Computed values

With r2SCAN+rVV10, we obtain for Ag<sub>2</sub>SbBr<sub>6</sub> (#58) a theoretical bandgap energy of 0.00 eV. With r2SCAN meta-GGA, we obtain for Hf4IrPd3 (Pm) a mean Bader basin volume V<sub>Bader</sub> of Hf of 14.0 Å3, a mean Bader basin volume V<sub>Bader</sub> of Ir of 25.1 Å3 and a mean Bader basin volume V<sub>Bader</sub> of Pd of 21.9 Å3. With r2SCAN meta-GGA, we obtain for Y5Al2Sb (I4/mcm) a highest NQR transition frequency for Sb of 5.62 MHz. Calculations on SrRh<sub>2</sub>Ga<sub>3</sub> (#63) with r2SCAN meta-GGA yield a ΔH<sub>f</sub> of -0.74 eV atom⁻¹. With r2SCAN meta-GGA, we obtain for Li<sub>3</sub>CrV<sub>2</sub>Se<sub>6</sub> (#12) a magnetic moment of 0.58 μB per atom. Calculations on PbSnBr<sub>4</sub> (#10) with r2SCAN+rVV10 yield a m<sub>h</sub>* at 11° from [101] of 0.71 mₑ, a hole mass along the b-axis of 2.1 mₑ and a m<sub>h</sub>* at 21° from [10−1] of 2.8 mₑ. With r2SCAN meta-GGA, we obtain for Ti<sub>2</sub>MoGa (#123) a Ti 3d partial density of states at the Fermi level per eV per Ti atom of 0.64, a Mo 4d partial density of states at the Fermi level per eV per Mo atom of 0.56, a Ga 4s partial density of states at the Fermi level per eV per Ga atom of 0.011 and a Ga 4p partial density of states at the Fermi level per eV per Ga atom of 0.29. With r2SCAN meta-GGA, we obtain for NaLi2ZnF6 (C2/c) a mean Bader basin volume V<sub>Bader</sub> of Na of 7.9 Å3, a mean Bader basin volume V<sub>Bader</sub> of Li of 3.1 Å3, a mean Bader basin volume V<sub>Bader</sub> of Zn of 7.4 Å3 and a mean Bader basin volume V<sub>Bader</sub> of F of 15.6 Å3. With r2SCAN meta-GGA, we obtain for RbLaNb2O7 (Imma) a mean net atomic charge of Rb from Bader analysis of 0.90 e, a mean net atomic charge of La from Bader analysis of 2.18 e, a mean net atomic charge of Nb from Bader analysis of 2.83 e and a mean net atomic charge of O from Bader analysis of -1.25 e. With r2SCAN meta-GGA, we obtain for La<sub>2</sub>Nb<sub>2</sub>O<sub>5</sub>Se<sub>2</sub> (#139) an interband ε<sub>2</sub> at 3 eV of 0.91 and an interband ε<sub>2</sub> at 5 eV of 5.9. With r2SCAN meta-GGA, we obtain for Pd<sub>3</sub>Cu<sub>4</sub>Ag (#139) an unscreened free-carrier plasma energy ħω_p of 5.62 eV, a LSPR quality factor −ε′/ε″ (λ = 633 nm) of 0.57, a fraction of incident sunlight absorbed by an opaque specimen of 34 %, a fraction of daylight transmitted by a 10-nm-thick film of 28 %, a bandwidth of hyperbolic dispersion of 0.00 eV and an average interband ε₂ between 800 and 2500 nm of 31. Calculations on Hf<sub>2</sub>Sb<sub>2</sub>S<sub>7</sub> (#44) with r2SCAN+rVV10 shifted to the HSE06 gap yield an index of refraction for a-polarized light (589 nm) of 3.15, a refractive index n along [010] at λ = 589 nm of 3.90 and a real part of the refractive index for E ∥ c at 589 nm of 2.90. Calculations on Li<sub>2</sub>MnTiSe<sub>4</sub> (#10) with HSE06 hybrid DFT yield a theoretical bandgap E<sub>g</sub> for a single spin orientation of 0.87 eV. Calculations on CaYPd<sub>4</sub>In<sub>2</sub> (#187) with r2SCAN meta-GGA yield an indium electric field gradient (V<sub>zz</sub>) of 17.5 ×10²¹ V/m², an electric field gradient asymmetry η at the indium nucleus of 0.00, an absolute value of eQV_zz/h at the indium nucleus of 326 MHz and a highest NQR transition frequency for In of 54.3 MHz. Calculations on Y<sub>3</sub>RuSi<sub>3</sub> (#62) with r2SCAN meta-GGA yield a theoretical bandgap energy of 0.00 eV. Calculations on MoN2 (P63/mmc) with r2SCAN meta-GGA yield an elastic constant C<sub>11</sub> of 544 GPa, an elastic constant C<sub>12</sub> of 189 GPa, an elastic constant C<sub>13</sub> of 196 GPa, an elastic constant C<sub>33</sub> of 1002 GPa and an elastic constant C<sub>44</sub> of 218 GPa. With r2SCAN+U, we obtain for Ce<sub>2</sub>(SeO<sub>3</sub>)<sub>3</sub> (#62) an E(VB) − E(VB−1) in the spin channel of the valence-band maximum of 0.00 eV and a splitting between the highest spin-up and highest spin-down valence states of 1.79 eV. Calculations on H<sub>4</sub>N<sub>2</sub>SO<sub>2</sub> (#43) with r2SCAN with spin–orbit coupling yield a spin splitting of the valence band of 0.00 meV and an energy separation of the spin-split conduction bands of 0.00 meV. Calculations on Sr<sub>2</sub>Pd<sub>6</sub>GeSb (#12) with r2SCAN meta-GGA yield an average interband ε₂ between 800 and 2500 nm of 25. Calculations on CuCm<sub>2</sub>(SO<sub>4</sub>)<sub>2</sub>(TeO<sub>3</sub>)<sub>2</sub> (#2) with HSE06 hybrid DFT yield a theoretical smallest valence-to-conduction band separation at the same k-point of 4.36 eV and a theoretical SOC-corrected band gap of 4.34 eV. Calculations on MnNi<sub>12</sub>Sn<sub>3</sub> (#123) with r2SCAN meta-GGA yield an elastic constant C<sub>11</sub> of 261 GPa, an elastic constant C<sub>12</sub> of 146 GPa, an elastic constant C<sub>13</sub> of 146 GPa, an elastic constant C<sub>33</sub> of 259 GPa, an elastic constant C<sub>44</sub> of 113 GPa and an elastic constant C<sub>66</sub> of 111 GPa. Calculations on Ba<sub>4</sub>CaMg<sub>3</sub> (#47) with r2SCAN meta-GGA yield a distance between the nearest barium and magnesium atoms of 3.72 angstrom and a distance between the nearest barium and calcium atoms of 3.87 angstrom. Calculations on Ba<sub>6</sub>PtAu (#163) with r2SCAN meta-GGA yield an electronic density of states N(E<sub>F</sub>) with SO coupling of 0.70 per eV per atom. Calculations on RuSbP (#31) with HSE06 hybrid DFT yield a theoretical bandgap energy of 0.67 eV.